DFT results

TiTaCrRh [P4mm, No. 99] / r2SCAN meta-GGA / bulk modulus 218 GPa